Simulation summary

| Formula | System | Theory | Remark | Energy of the heaped or upright form less the flat-lying form [eV] |
|---|---|---|---|---|
| a 4-atom Ta cluster on graphene | unreacted with the surface | r²SCAN+rVV10 | this method missed its lab check | -1.07 |
| Sb_4 on the (101) surface of α-cristobalite SiO$_2$ bearing 4.9 F atoms per nm² | unreacted adsorbed state | rev-vdW-DF2 | the same calculation in r2SCAN+rVV10 missed its lab check; the flat form isn't level | -1.75 |
| molybdenum cluster (n = 6) on a bare GaN(10$\bar{1}$0) substrate | unreacted adsorbed state | r²SCAN+rVV10 | this method missed its lab check; a larger cell may hold a lower, longer shape; the flat form isn't level | 0.72 |
| 5-atom tantalum nucleus on the clean distorted cubic TaN(100) surface | unreacted adsorbed state | r²SCAN+rVV10 | this method missed its lab check; rests on an intact structure that is metastable against reacting with the surface; the slab's magnetism may be an artefact; a soft, vacancy-free slab, unlike the real crystal | 0.20 |